[r2SCAN+U] Mo3Ni2O8 (P6_3mc): in-plane (ab) hole effective mass = 4.4 m_0, hole effective mass along [001] = 2.7 m_0
[r2SCAN meta-GGA] CuNi16La2 (R3m): second-order elastic constant C11 = 257 GPa, second-order elastic constant C12 = 110 GPa, second-order elastic constant C13 = 95.4 GPa, second-order elastic constant C33 = 281 GPa, second-order elastic constant C44 = 64.3 GPa, second-order elastic constant C14 = -3.6 GPa
[r2SCAN+SOC] Fe4MnHf5 (P4/mmm): magnetocrystalline anisotropy energy per unit volume = 3.60 MJ/m³, magnetocrystalline energy = 0.71 meV per magnetic atom
[r2SCAN meta-GGA] In3ZnBa4 (P4/mmm) (remark: metallic, and in good metals electrons carry most of the heat): B/G ratio = 1.60, longitudinal sound velocity vL = 2.89 km/s, vt = 1.69 km/s, vm = 1.87 km/s, θ_Debye = 166 K, minimum lattice thermal conductivity = 0.31 W/m-K